First-principles data

* 4H-SiC (P63mc) with a substitutional Se concentration of 1.3×10²¹/cm³ (2.78% of Si lattice sites), periodic array of neutral dopants, site beside 4 C (quasi-cubic), at the undoped r2SCAN lattice, site symmetry 3m: r2SCAN (remark: not checked against measurements; another form is close in energy, and other methods may prefer it) stress-free strain along c 0.309 %, in-plane lattice strain (⊥ c) on relaxing the cell 0.461 %, dopant-induced linear strain normalized to dopant density 3.05 Å^3, calculated band gap change due to dopant-induced lattice strain alone 0.009 eV
* Ti-doped 4H-SiC (P6₃mc, 1.56% of C sites substituted, 7.6×10²⁰ cm⁻³), periodic array of neutral dopants, site beside 4 Si (quasi-cubic), at the undoped r2SCAN lattice, site symmetry m: r2SCAN (remark: not checked against measurements) stress-free strain along c 0.537 %, in-plane lattice strain (⊥ c) on relaxing the cell 0.254 %, dopant-induced linear strain normalized to dopant density 4.60 Å^3, calculated band gap change due to dopant-induced lattice strain alone -0.014 eV